Crystal	Symmetry	Case	Functional	Remark	Theoretical band gap [eV]	lab value
ordered Sn₀.₅Si₀.₅O₂	F4̄3m	-	HSE	-	4.98	-
Br₂CsH	I4/mcm	applied [110]–[001] shear of +2.25%	HSE	-	5.66	-
AgCuAl2S4	I-42m	+1% biaxial strain in the (001) plane	HSE	-	2.56	-
cubic diamond (C)	-	-	GFN1-xTB (tight binding)	-	6.04	band gap 5.5 eV (diamond, bulk)
AsRb₂Tl	Amm2	constrained to the Cs₂TlAs lattice	v2-sregTM	-	0.28	-
C₈H₇ClO₂Ru	P1̄	-	r2SCAN+D3(BJ)	-	2.95	-
C₃Ga₆N₂	R3̄m	-	vdW-DF-cx	-	0.00	-
S	C2/c	(100) biaxial strain, ε = -0.75%	HSE06+D3	-	3.23	unstrained S (native sulfur, Fddd): band gap 2.6 eV (approximate)
Au₂CaSi₂Sr	P3̄m1	-	GGA-PBEsol	-	0.00	-
delta′-NNb	P6₃/mmc	-1.5% [112̄0] uniaxial strain	HSE	-	0.00	unstrained NNb (δ, cubic, Fm-3m): band gap 0 eV (a metal, no gap)
Au2BiScSe4	Amm2	-	PBE0	doubtful	1.49	-
CaCdF₆Tl₂	P4/mmm	external pressure of 3 GPa	GGA-PBEsol	-	3.52	-
LiLuRhSb	F4̄3m	constrained to the LiScRhSb lattice	HISS	-	1.19	-
Hf₄Se₅Te₅Ti	P3m1	+0.75% [11̄00] uniaxial strain	rev-vdW-DF2	-	0.00	-
Al₃CrSi₂Zr₃	P6̄2m	-	PBEsol+DMFT	-	0.00	-
BaCaNi₂Si₂	P4mm	-	LAK	-	0.00	-